DFT results

1. Ta in place of one Mo atom 2.1 Å below the Mo(110) surface: rev-vdW-DF2 height of Ta above the clean surface's top atoms -2.13 Å, displacement of Ta from the lattice site 0.00 Å, distance from Ta to the nearest Mo 2.70 Å, Bader charge of Ta 0.57 e, largest displacement of a host atom 0.05 Å
2. Si-terminated PtSi(011) with one Pt atom 4.0 Å below the surface replaced by Ta, axes b < a < c: rev-vdW-DF2 height of Ta above the clean surface's top atoms -3.72 Å, displacement of Ta from the lattice site 0.31 Å, distance from Ta to the nearest Si 2.49 Å, distance from Ta to the nearest Pt 2.86 Å, Bader charge of Ta 0.99 e, largest displacement of a host atom 0.20 Å